{"formula": "ordered PbS0.2Se0.4Te0.4", "sg": "R3m", "case": "(0001)-plane biaxial strain: +1.2%", "xc": "PBEsol", "a [Å]": 4.435, "unit-cell parameter c [Å]": 52.90, "density ρ [g cm⁻³]": 8.189, "average distance from each atom to its closest neighbor [Å]": 3.074, "shortest Se–X distance (X in the first shell) [Å]": 3.065, "maximum first-shell Se–neighbour separation r_max [Å]": 3.081}
{"formula": "Au1 O6 P1 Sn2", "sg": "Pmm2", "xc": "PBE", "remark": "doubtful: the gap is so narrow that the bands may be inverted", "hole effective mass (harmonic mean over directions) [m_0]": 1.663}